Computed values

(010) MnFe3Co surface [Imm2], film thickness 3.5 Å / PBEsol+DMFT / largest lasting moment of a d shell in the paramagnet: 3.477 μB / largest instantaneous moment of a d shell: 3.639 μB
In2MnZr2S6 [C2/m], (010) surface, 10.9 Å film / PBEsol+DMFT (remark: not the ground state) / largest lasting moment of a d shell in the paramagnet: 4.734 μB / largest instantaneous moment of a d shell: 4.763 μB
(001) marcasite-type RuN2 surface, film thickness 4.0 Å / PBEsol+DMFT / largest lasting moment of a d shell in the paramagnet: 0.171 μB / largest instantaneous moment of a d shell: 1.504 μB / mass enhancement of the quasiparticles: 1.194
MoMn2Al, thin film exposing the (110) face, thickness ≈ 8 Å / PBEsol+DMFT / largest lasting moment of a d shell in the paramagnet: 1.724 μB / largest instantaneous moment of a d shell: 2.581 μB / mass enhancement of the quasiparticles: 2.727